Simulation summary

Formula & Space group & Case & Theory & Remark & Result \\
\hline
SnGe4Se5 & Immm & - & SOGGA & - & formation enthalpy -0.27 eV per atom \\
Ni6Ag2SnPb11 & Pm & - & r²SCAN+rVV10 & - & atomic volume 21.9 Å3/atom \\
GeNiO$_{2}$ & P1, #1 & - & DFT-PBEsol & - & formation enthalpy -1.02 eV per atom \\
Al$_{6}$Mg$_{2}$N & Fm-3m, #225 & - & rMS-RPBEl & - & DOS near E$_{F}$ (about ±0.2 eV) 0.497 states/eV per atom \\
AuIrS$_{4}$ & P2/m, #10 & (001) plane strained biaxially by +2.25% & TPSS & - & calculated E$_{g}$^dir 0.994 eV \\
CSe$_{2}$ (carbon diselenide) & Pnma, #62 & - & HSE06+D3 & - & electron effective mass 1.32 m₀ \\
Ca$_{2}$Se$_{4}$Sn & Cmmm, #65 & - & AM05 & - & calculated E$_{g}$^dir 0.422 eV \\
BaBr$_{6}$LaNa & P3, #143 & - & PET-MAD-S 1.6 (machine-learned potential) & - & bulk modulus B$_{0}$ 31 GPa \\
GeMgSe$_{2}$ & P4/mmm, #123 & - & RPA@r²SCAN & - & formation enthalpy -0.79 eV per atom \\
AgAuBa$_{2}$In & Pmmm, #47 & - & SCAN+rVV10 & doubtful: it includes the strain energy of another functional's geometry & formation enthalpy -0.60 eV per atom \\
TaW3Te8 & P-6m2 & - & rev-vdW-DF2 & - & formation enthalpy -0.11 eV per atom \\
MoS$_{6}$SrW & C2/c, #15 & - & hybrid DFT (HSE06) & - & calculated band-gap energy 1.19 eV \\
I$_{4}$K$_{2}$Pb & Imma, #74 & - & PET-OMat-S (machine-learned potential) & - & lowest optical phonon frequency at Γ (imaginary shown as negative) -72.74 cm-1 \\
Mg6Rh2Pt & P-3m1 & - & MS0 & - & atomic volume 16.6 Å3/atom \\
P$_{4}$Te$_{3}$ & R-3m, #166 & - & BEEF-vdW & doubtful & DOS near E$_{F}$ (about ±0.4 eV) 0.255 states/eV per atom \\
Ta$_{3}$Zr & Fm-3m, #225 & - & hybrid DFT (HSE06) & - & bulk modulus B$_{0}$ 164 GPa \\